Computed values

| Compound | System | Functional | Remark | Result |
|---|---|---|---|---|
| amorphous hydrogenated silicon nitride (SiN:H) with 20 atomic percent hydrogen (simulation cell Si44N62H26) | one H2O molecule, permeation bottleneck of one glass cell, within a ring comprising 9 silicon and 9 nitrogen atoms, nearest atom of the undisturbed matrix 1.7 Å from the centre, shortest contact 1.36 Å, H to H | PBE0-D3(BJ) on r2SCAN+rVV10 geometries | not checked against measurements; the glass is a bond-switching model; for the intact gas, which may also react with the glass | E_a for permeation (highest transition state on the easiest route through the glass vs. the free gas) 0.22 eV; E_TS − E_min for diffusion (TS: highest point of the easiest path through the glass, min: lowest-energy site) 0.88 eV |
| gaseous Co(iPr-fmd)2 | iPr-fmd: N,N'-diisopropylformamidinato | PBE0-D3(BJ) | - | energy of the doublet relative to the quartet 45.0 kJ/mol |